DFT results

oxygen interstitial (O_i) in low-density amorphous InGaZnO₄, density 5.24 g/cc, peroxo site, q = 0 geometry: d(O–Ga) = 1.86 Å, d(O–In) = 2.18 Å, d(O′–Zn) = 2.02 Å, d(O′–In) = 2.18 Å / HSE (remark: a learned potential made the glass; not checked against measurements, and a related check on crystals missed; a single hole may be bound too weakly; one site in one model) / acceptor level (0/1-) below Ec 0.50 eV / double acceptor level (1-/2-) below Ec 1.27 eV / acceptor level (0/1-) above Ev 1.97 eV / double acceptor level (1-/2-) above Ev 1.20 eV